DFT results

| Crystal | Case | Functional | Result |
|---|---|---|---|
| aqueous [Co(C₄H₄O₅)(H₂O)₃] complex | octahedral, quartet, ligand bound by 1 alcohol OH and 2 carboxyl O, protonated at coordinated alcohol O; ligand, in any protonation state: L-malate | B3LYP-D4/C-PCM with 12 explicit outer waters | average Co–O bond distance for coordinated carboxy groups 2.080 Å; mean bond length from Co to the ligand's alcohol OH 2.138 Å; average cobalt–water bond length 2.151 Å; nHB donated to outer-shell waters 7; number of hydrogen bonds accepted from outer-sphere water molecules 7 |
| aqueous [Co(C₂H₄NO₂)(OH)(H₂O)₃] complex | octahedral, quartet, ligand bound by 1 amine N and 1 carboxyl O; ligand, in any protonation state: glycinate | B3LYP-D4/C-PCM with 12 explicit outer waters | average Co–O bond distance for coordinated carboxy groups 2.105 Å; mean cobalt–amine nitrogen bond length 2.162 Å; Co–O(H) bond length (avg.) 2.018 Å; average cobalt–water bond length 2.202 Å; nHB donated to outer-shell waters 7; number of hydrogen bonds accepted from outer-sphere water molecules 5 |
| [Co(C₃H₂O₄)₂(H₂O)₂]2- in aqueous media | octahedral, quartet, ligand bound by 4 carboxyl O; ligand, in any protonation state: malonate | B3LYP-D4/C-PCM with 12 explicit outer waters | average Co–O bond distance for coordinated carboxy groups 2.095 Å; average cobalt–water bond length 2.167 Å; nHB donated to outer-shell waters 3; number of hydrogen bonds accepted from outer-sphere water molecules 12 |